crystal & system & functional & remark & result \\
\hline
SiO$_2$ (amorphous, dried, strained and exposed Si, free OH: 1.4/nm²) & N atom (bonded to H and 2 C) of intact adsorbed imidazole, adsorbed at an areal density of 0.69/nm² & r²SCAN on r²SCAN+rVV10 geometries & one small patch, and a learned potential made the glass; the surface is metastable, as it has a lower form & ground-state q$_{Bader}$(N) -1.34 e; final-state partial charge on N from Bader analysis, including the charge of the core hole -1.28 e; screening electrons gained by the adsorbate with the core hole (Bader count, which overstates charge transfer) 0.12 \\
a-InGaZnO$_4$ (cooling rate 270 K/ps) & O atom (bonded to 2 In and 1 Zn; 2.89 Å from the defect) at an O vacancy holding two H (charge 0; as two H on metals; the missing O was bonded to 2 In and 2 Ga; nearest metals Ga at 1.8 Å, In at 2.1 Å, Ga at 2.4 Å, In at 2.5 Å and In at 3.6 Å) & DFT (r2SCAN) & not checked against measurements; a learned potential made the glass; with the core hole its sign may differ & ΔE$_B$(O 1s, initial state) with respect to the pristine-film O average -0.65 eV; initial-state O 1s core-level shift (CLS) from the same atom's binding energy in the pristine structure -0.14 eV \\
O at the (20-21)[1-210] symmetric tilt boundary in hexagonal close-packed Ru & interstitially segregated, 1.39 solute atoms per square nanometre & PBEsol + Landauer transport & the same calculation in r2SCAN missed its lab check on pure metals' clean boundaries; may not be converged & segregation-induced change in GB specific resistance 0.055 fΩ m²; area-normalized resistance 0.527 fΩ m²; electron reflection coefficient R (mean) 44.1 %; Landauer conductance per unit area 0.8355 ×10¹⁵ S/m² \\